First-principles data

Crystal  Symmetry  System  Functional  Result
HgSnSe2  R3m  -  DFT-LDA  bulk elastic modulus 21 GPa
Cu3Ag5  C2/m  Mn dopant on a Cu site (MnCu) (12-fold site), 1-in-9 replacement  r2SCAN meta-GGA  spin polarisation near the Fermi level -8.67 %; net spin magnetisation per cell 4.551 μ_B; maximum local spin moment 4.196 μ_B
(0 0 1)-oriented epsilon-InAu3 surface  -  t_film = 10.3 Å  optB88-vdW  DOS within ~0.2 eV of EF 0.341 states/eV per atom
Y8CP3S4  R-3m  Lu dopant on an Y site (LuY) (next to 1 C, 2 P and 3 S), 1-in-16 replacement  HSE06 hybrid DFT  DOS within ~0.4 eV of EF 0.233 states/eV per atom